First-principles data

- amorphous ZrSiO4: r2SCAN on r2SCAN+rVV10 cells (remark: a learned potential made the glass) static dielectric constant 10.43, electronic dielectric constant 3.29